DFT-r2SCAN run on Sc6Y2O (space group I4/mmm, No. 139) finished: states at the Fermi level per eV per atom of its element (Y 4d) = 0.99, states at the Fermi level per eV per atom of its element (Sc 3d) = 1.24, states at the Fermi level per eV per atom of its element (O 2p) = 0.025
DFT-r2SCAN run on GaIr2SrGe (space group P4/nmm, No. 129) finished: states at the Fermi level per eV per atom of its element (Sr 4d) = 0.29, states at the Fermi level per eV per atom of its element (Ir 5d) = 0.33, states at the Fermi level per eV per atom of its element (Ga 4s) = 0.064, states at the Fermi level per eV per atom of its element (Ga 4p) = 0.32, states at the Fermi level per eV per atom of its element (Ge 4s) = 0.054, states at the Fermi level per eV per atom of its element (Ge 4p) = 0.20
DFT-r2SCAN run on Rh3Ti4 (space group R-3, No. 148) finished: states at the Fermi level per eV per atom of its element (Ti 3d) = 0.92, states at the Fermi level per eV per atom of its element (Rh 4d) = 0.64
DFT-r2SCAN run on Ga3Fe5 (space group Cmmm, No. 65) finished: states at the Fermi level per eV per atom of its element (Fe 3d) = 0.38, states at the Fermi level per eV per atom of its element (Ga 4s) = 0.034, states at the Fermi level per eV per atom of its element (Ga 4p) = 0.21
DFT-r2SCAN run on Ga5W2 (space group P4/mbm, No. 127) finished: states at the Fermi level per eV per atom of its element (W 5d) = 0.90, states at the Fermi level per eV per atom of its element (Ga 4s) = 0.022, states at the Fermi level per eV per atom of its element (Ga 4p) = 0.14
DFT-r2SCAN run on Ni3Si2 (space group Cmcm, No. 63) finished: states at the Fermi level per eV per atom of its element (Ni 3d) = 0.32, states at the Fermi level per eV per atom of its element (Si 3p) = 0.18
DFT-r2SCAN run on AlNi7 (space group Fm-3m, No. 225) finished: states at the Fermi level per eV per atom of its element (Ni 3d) = 1.04, states at the Fermi level per eV per atom of its element (Al 3p) = 0.17
DFT-r2SCAN run on Ga2Pt4Sr3 (space group C2/m, No. 12) finished: states at the Fermi level per eV per atom of its element (Sr 4d) = 0.23, states at the Fermi level per eV per atom of its element (Pt 5d) = 0.20, states at the Fermi level per eV per atom of its element (Ga 4s) = 0.068, states at the Fermi level per eV per atom of its element (Ga 4p) = 0.43
DFT-r2SCAN run on HgAg5SbO6 (space group P-31c, No. 163) finished: states at the Fermi level per eV per atom of its element (Ag 4d) = 0.027, states at the Fermi level per eV per atom of its element (Hg 5d) = 0.014, states at the Fermi level per eV per atom of its element (Sb 5s) = 0.001, states at the Fermi level per eV per atom of its element (Sb 5p) = 0.001, states at the Fermi level per eV per atom of its element (O 2p) = 0.032
DFT-r2SCAN run on GaMg5 (space group Amm2, No. 38) finished: states at the Fermi level per eV per atom of its element (Ga 4s) = 0.10, states at the Fermi level per eV per atom of its element (Ga 4p) = 0.47
DFT-r2SCAN run on Ga5Co2Zr (space group I4/mmm, No. 139) finished: states at the Fermi level per eV per atom of its element (Zr 4d) = 0.61, states at the Fermi level per eV per atom of its element (Co 3d) = 0.77, states at the Fermi level per eV per atom of its element (Ga 4s) = 0.024, states at the Fermi level per eV per atom of its element (Ga 4p) = 0.14
DFT-r2SCAN run on IrYSi (space group P4/nmm, No. 129) finished: states at the Fermi level per eV per atom of its element (Y 4d) = 0.58, states at the Fermi level per eV per atom of its element (Ir 5d) = 0.16, states at the Fermi level per eV per atom of its element (Si 3p) = 0.21
DFT-r2SCAN run on HfPd2Si2 (space group I4/mmm) finished: states at the Fermi level per eV per atom of its element (Hf 5d) = 0.82, states at the Fermi level per eV per atom of its element (Pd 4d) = 0.32, states at the Fermi level per eV per atom of its element (Si 3p) = 0.23
r²SCAN+rVV10 run on Y6AuTe3Se2 (space group C2/m) finished: states at the Fermi level per eV per atom of its element (Y 4d) = 0.47, states at the Fermi level per eV per atom of its element (Au 5d) = 0.076, states at the Fermi level per eV per atom of its element (Te 5s) = 0.005, states at the Fermi level per eV per atom of its element (Te 5p) = 0.072, states at the Fermi level per eV per atom of its element (Se 4p) = 0.045
DFT-r2SCAN run on Ag3SrSi (space group P4/nmm, No. 129) finished: states at the Fermi level per eV per atom of its element (Sr 4d) = 0.80, states at the Fermi level per eV per atom of its element (Ag 4d) = 0.040, states at the Fermi level per eV per atom of its element (Si 3p) = 0.29
r²SCAN+rVV10 run on GaY4Te3 (space group Cmmm, No. 65) finished: states at the Fermi level per eV per atom of its element (Y 4d) = 0.49, states at the Fermi level per eV per atom of its element (Ga 4s) = 0.002, states at the Fermi level per eV per atom of its element (Ga 4p) = 0.28, states at the Fermi level per eV per atom of its element (Te 5s) = 0.003, states at the Fermi level per eV per atom of its element (Te 5p) = 0.069